Formula, Space group, Case, Functional, Remark, Result
MgNiGe, "Pnma, #62", "J ⟂ [100] within the (010) surface plane, single crystal, Fuchs-Sondheimer-type diffuse surfaces with p = 0", r2SCAN + a Boltzmann size-effect model, not checked against measurements; its bulk resistivity comes from a calculation that missed its lab check, resistivity of a 5 nm wide square wire at 295 K 45.1 micro-ohm cm; resistivity of a 10 nm wide square wire at 295 K 31.1 micro-ohm cm; resistivity of a 20 nm wide square wire at 295 K 23.9 micro-ohm cm
C15 HfMo2, -, "no grain boundaries, completely diffuse surface scattering, orientation average", r2SCAN + a Boltzmann size-effect model, not checked against measurements; its bulk resistivity comes from a calculation that missed its lab check, resistivity of a 5 nm wide square wire at 295 K 35.7 micro-ohm cm; resistivity of a 10 nm wide square wire at 295 K 23.7 micro-ohm cm; resistivity of a 20 nm wide square wire at 295 K 17.6 micro-ohm cm; resistivity of a 50 nm wide square wire at 295 K 14.1 micro-ohm cm
D022 Al3V, I4/mmm, "(101) top surface, current in that plane and perpendicular to [010], single crystal with fully diffuse surfaces, D022 structure", r2SCAN + a Boltzmann size-effect model, not checked against measurements; its bulk resistivity comes from a calculation that missed its lab check, resistivity of a 5 nm wide square wire at 295 K 183 micro-ohm cm; resistivity of a 10 nm wide square wire at 295 K 114 micro-ohm cm; resistivity of a 20 nm wide square wire at 295 K 75.4 micro-ohm cm
cubic Laves phase Al2Ca, -, "no grain boundaries, completely diffuse surface scattering, orientation average", RPBE + a Boltzmann size-effect model, not checked against measurements; its bulk resistivity comes from a calculation that missed its lab check, resistivity of a 5 nm wide square wire at 295 K 33.2 micro-ohm cm; resistivity of a 10 nm wide square wire at 295 K 21.7 micro-ohm cm; resistivity of a 20 nm wide square wire at 295 K 16.0 micro-ohm cm; resistivity of a 50 nm wide square wire at 295 K 12.7 micro-ohm cm
MgIn, P4/mmm, "(101) top surface, current along [010], single crystal with fully diffuse surfaces", r2SCAN + a Boltzmann size-effect model, not checked against measurements; its bulk resistivity comes from a calculation that missed its lab check, resistivity of a 5 nm wide square wire at 295 K 14.2 micro-ohm cm; resistivity of a 10 nm wide square wire at 295 K 9.55 micro-ohm cm; resistivity of a 20 nm wide square wire at 295 K 7.23 micro-ohm cm
D023 Al3Zr, I4/mmm, "(110) top surface, current in that plane and perpendicular to [1-10], single crystal with fully diffuse surfaces, D023 structure", r2SCAN + a Boltzmann size-effect model, not checked against measurements; its bulk resistivity comes from a calculation that missed its lab check, resistivity of a 5 nm wide square wire at 295 K 91.8 micro-ohm cm; resistivity of a 10 nm wide square wire at 295 K 54.5 micro-ohm cm; resistivity of a 20 nm wide square wire at 295 K 35.1 micro-ohm cm
D019 MoRh3, P63/mmc, "averaged over orientations, single crystal with fully diffuse surfaces", r2SCAN + SOC + a Boltzmann size-effect model, not checked against measurements; its bulk resistivity comes from a calculation that missed its lab check, resistivity of a 5 nm wide square wire at 295 K 40.7 micro-ohm cm; resistivity of a 10 nm wide square wire at 295 K 30.6 micro-ohm cm; resistivity of a 20 nm wide square wire at 295 K 25.4 micro-ohm cm; resistivity of a 50 nm wide square wire at 295 K 22.4 micro-ohm cm
Ni5Ga3, "Cmmm, #65", "(101) top surface, current along [010], single crystal, fully diffuse surfaces, setting with a < b", r2SCAN + a Boltzmann size-effect model, not checked against measurements; its bulk resistivity comes from a calculation that missed its lab check, resistivity of a 5 nm wide square wire at 295 K 55.0 micro-ohm cm; resistivity of a 10 nm wide square wire at 295 K 35.5 micro-ohm cm; resistivity of a 20 nm wide square wire at 295 K 25.7 micro-ohm cm
HfNi2Si2, "I4/mmm, #139", "J ⟂ [1-10] within the (110) surface plane, single crystal, Fuchs-Sondheimer-type diffuse surfaces with p = 0", r2SCAN + a Boltzmann size-effect model, not checked against measurements; its bulk resistivity comes from a calculation that missed its lab check, resistivity of a 5 nm wide square wire at 295 K 21.3 micro-ohm cm; resistivity of a 10 nm wide square wire at 295 K 14.7 micro-ohm cm; resistivity of a 20 nm wide square wire at 295 K 11.4 micro-ohm cm
LuGe2, Cmcm, "averaged over orientations, single crystal with fully diffuse surfaces", RPBE + a Boltzmann size-effect model, not checked against measurements; its bulk resistivity comes from a calculation that missed its lab check, resistivity of a 5 nm wide square wire at 295 K 55.5 micro-ohm cm; resistivity of a 10 nm wide square wire at 295 K 40.3 micro-ohm cm; resistivity of a 20 nm wide square wire at 295 K 32.9 micro-ohm cm; resistivity of a 50 nm wide square wire at 295 K 28.8 micro-ohm cm
LaPt, "Cmcm, #63", "J ⟂ [001] within the (110) surface plane, single crystal, Fuchs-Sondheimer-type diffuse surfaces with p = 0", r2SCAN + a Boltzmann size-effect model, not checked against measurements; its bulk resistivity comes from a calculation that missed its lab check, resistivity of a 5 nm wide square wire at 295 K 58.7 micro-ohm cm; resistivity of a 10 nm wide square wire at 295 K 40.8 micro-ohm cm; resistivity of a 20 nm wide square wire at 295 K 32.1 micro-ohm cm
C54 TiGe2, Fddd, "(101) top surface, current along [10-1], single crystal with fully diffuse surfaces, with a the shortest axis and c the longest", r2SCAN + a Boltzmann size-effect model, not checked against measurements; its bulk resistivity comes from a calculation that missed its lab check, resistivity of a 5 nm wide square wire at 295 K 35.6 micro-ohm cm; resistivity of a 10 nm wide square wire at 295 K 24.7 micro-ohm cm; resistivity of a 20 nm wide square wire at 295 K 19.0 micro-ohm cm